Simulation summary

crystal & symmetry & case & theory & result \\
\hline
BaGaSnH & P3m1 & at T = 600 K & r²SCAN & phonon frequency below which 50% of the heat is carried 60 cm-1; phonon frequency below which 90% of the heat is carried 94 cm-1 \\
HoAs & Fm-3m & - & HSE & intrinsic electrical conductivity divided by the relaxation time at room temperature 79 ×10¹⁸ per Ω m s; intrinsic electrical conductivity divided by the relaxation time at 600 K 80 ×10¹⁸ per Ω m s; intrinsic electrical conductivity divided by the relaxation time at 900 K 82 ×10¹⁸ per Ω m s \\